Calculations on cobalt germanide (CoGe<sub>2</sub>) (space group Cmce, No. 64) (+1% axial strain in the [100] direction) with r2SCAN yield a longest center-to-vertex distance in the Co coordination polyhedron of 2.546 Å and an average strain perpendicular to the loading direction of -0.251 %.
Calculations on molybdenum cobalt nickel silicide (MoCoNi<sub>2</sub>Si<sub>5</sub>) (space group Imm2, No. 44) (biaxially strained by -2% in the (100) plane) with r2SCAN yield a longest center-to-vertex distance in the Co coordination polyhedron of 2.381 Å and a relative change in the (100) interplanar spacing of 1.607 %.
Calculations on the Ta-Co-Cu-Al compound Ta<sub>4</sub>CoCu<sub>3</sub>Al<sub>4</sub> (space group Amm2, No. 38) with r2SCAN yield a longest center-to-vertex distance in the Co coordination polyhedron of 2.900 Å.
With r2SCAN, we obtain for CoPt3GeSi3 (space group Pm) (-1.6% biaxial strain in the (010) plane) a longest center-to-vertex distance in the Co coordination polyhedron of 2.968 Å and a relative change in the (010) interplanar spacing of 1.770 %.
With r2SCAN, we obtain for Co<sub>6</sub>HfTaTiSi<sub>6</sub> (space group Fmm2, No. 42) (at 15 GPa) a longest center-to-vertex distance in the Co coordination polyhedron of 2.174 Å and a relative volume variation of -6.015 %.
With r2SCAN, we obtain for SiCoGe (space group Pnma, No. 62) (-2% axial strain in the [010] direction) a longest center-to-vertex distance in the Co coordination polyhedron of 2.573 Å and an average strain perpendicular to the loading direction of 0.734 %.
With PBEsol, we obtain for CoPdNi (space group Imm2) a longest center-to-vertex distance in the Co coordination polyhedron of 2.726 Å.
With PBEsol, we obtain for the Rh-Co compound Rh<sub>2</sub>Co<sub>3</sub> (space group Fmmm, No. 69) (at 2.5 GPa) a longest center-to-vertex distance in the Co coordination polyhedron of 3.038 Å and a relative volume variation of -1.019 %.
With PBEsol, we obtain for the Mn-Co-Ni compound Mn<sub>3</sub>Co<sub>2</sub>Ni<sub>7</sub> (space group Pmmm, No. 47) (-1.5% axial strain in the [100] direction) a longest center-to-vertex distance in the Co coordination polyhedron of 2.494 Å and an average strain perpendicular to the loading direction of 0.565 %.
Calculations on the Co-Sn-Al compound Co<sub>6</sub>Sn<sub>5</sub>Al (space group Cmmm, No. 65) with r2SCAN yield a longest center-to-vertex distance in the Co coordination polyhedron of 3.163 Å.